Calculated properties

We ran r2SCAN+rVV10 on the band of the Si-O stretch of OH bonded to Si (mixed with the bend of OH bonded to Si; motion of the slab's own bonds; the lower in wavenumber of 2 such; one mode per cell) at the reacting site before the step O-MoOCl3* + H2S → O-MoOCl2(SH)* + HCl (earlier: MoOCl4 binds at O-H and loses Cl as HCl) on hydroxylated α-cristobalite SiO₂(101) (single silanols, 4.9 OH/nm²) (1.6 nm² per periodic cell) (remark: less sure, as it couples to atoms that were held) and found that its weight of the assigned motion in the band is 43 %.

When the reaction TiCl3* → TiCl2* + Cl* (further dissociation; following TiCl4 → TiCl3* + Cl*; the grafted Ti is bonded to two O of the surface) on uncovered monoclinic HfO₂(1̄11) (in-plane supercell area 1.31 nm²) is calculated with transition-state theory on ωB97M-V//r2SCAN+rVV10 (remark: not checked against measurements), the log10 k (k in s⁻¹) at 100 °C is 11.3, the log10 k (k in s⁻¹) at 200 °C is 11.5, the log10 k (k in s⁻¹) at 300 °C is 11.7 and the log10 k (k in s⁻¹) at 400 °C is 11.8.